Computed values

Calculations on rhombohedral NiCu3RhTa [R3m, #160] with rMS-RPBEl yield a V/N of 12.4 Å^3/atom.